Sc4GePTe2 (#10)
functional: r2SCAN
shear modulus: 51.9 GPa
Young's modulus: 128 GPa
Poisson ratio: 0.23
density: 4.94 g/cm³
hydrostatic bulk modulus: 78.2 GPa
universal anisotropy index: 0.37

AgGa4Se7 (#31)
functional: r2SCAN+rVV10
site moments (Ag): 0.03 μB

Ce3AlC (Pm-3m)
functional: r2SCAN
electrons per atom (filled shells, C 2p): 2.9
band centre from the Fermi level (filled shells, C 2p): -2.07 eV

Sr2RhIr3Ge4 (#115)
functional: r2SCAN
elastic constant (C11): 182 GPa
elastic constant (C12): 111 GPa
elastic constant (C13): 107 GPa
elastic constant (C33): 174 GPa
elastic constant (C44): 53.8 GPa
elastic constant (C66): 52.3 GPa

Ru2Pt3 (#166)
functional: r2SCAN
permittivity at 633 nm (ε1): -36
permittivity at 633 nm (ε2): 31

Na2YScTe4 (P2/m)
functional: r2SCAN+rVV10
electron mass (along b): 0.48 m_e
electron mass (at 6° from the normal to the bc plane): 0.64 m_e
electron mass (at 6° from c): 1.0 m_e

Ca8AgSn2 (#12)
functional: r2SCAN
bulk modulus: 27 GPa

RbPu2SbS8 (Cm)
functional: r2SCAN+rVV10
field gradient Vzz (Rb): 2.46 ×10²¹ V/m²
field gradient's asymmetry (Rb): 0.63
quadrupole coupling size (Rb): 7.94 MHz
highest NQR line (Rb): 4.23 MHz
field gradient Vzz (Sb): -21.4 ×10²¹ V/m²
field gradient's asymmetry (Sb): 0.64